First-principles data

With harmonic transition-state theory on optB88-vdW//rev-vdW-DF2, we obtain for the loss of one H atom from adsorbed CH3CH2CH to the Mo(321) surface, leaving CH3CH2C* and H* (remark: the same calculation in rev-vdW-DF2 missed its lab check on barriers) a lg(k_fwd/s⁻¹) at 200 °C of 10.1, a lg(k_fwd/s⁻¹) at 300 °C of 10.6, a lg(k_fwd/s⁻¹) at 400 °C of 10.9 and a common logarithm of the rate constant of the back reaction in s⁻¹ per site, at 300 °C and unit coverages of 3.1.
With harmonic transition-state theory on r2SCAN+rVV10//rev-vdW-DF2, we obtain for the loss of one H atom from adsorbed CH2CHCHCH2 to the Ir(211) surface, leaving CH2CHCCH2* and H* (remark: the same calculation in rev-vdW-DF2 missed its lab check on barriers) a lg(k_fwd/s⁻¹) at 200 °C of 5.4, a lg(k_fwd/s⁻¹) at 300 °C of 6.7, a lg(k_fwd/s⁻¹) at 400 °C of 7.6, a common logarithm of the rate constant of the back reaction in s⁻¹ per site, at 300 °C and unit coverages of 7.1 and a log₁₀ of the surface reaction probability per collision from the gas phase at 300 °C of 0.0.
Calculations on PO* dissociation to O* and P* on the Rh(111) surface with harmonic transition-state theory on RPBE//rev-vdW-DF2 yield a lg(k_fwd/s⁻¹) at 200 °C of -4.5, a lg(k_fwd/s⁻¹) at 300 °C of -1.5, a lg(k_fwd/s⁻¹) at 400 °C of 0.6 and a common logarithm of the rate constant of the back reaction in s⁻¹ per site, at 300 °C and unit coverages of 3.4.
With harmonic transition-state theory on RPBE//rev-vdW-DF2, we obtain for the reaction RuO(OH)* → RuO2* + H* on Ru(10-11) a lg(k_fwd/s⁻¹) at 200 °C of 4.4, a lg(k_fwd/s⁻¹) at 300 °C of 6.0, a lg(k_fwd/s⁻¹) at 400 °C of 7.1 and a common logarithm of the rate constant of the back reaction in s⁻¹ per site, at 300 °C and unit coverages of 3.3.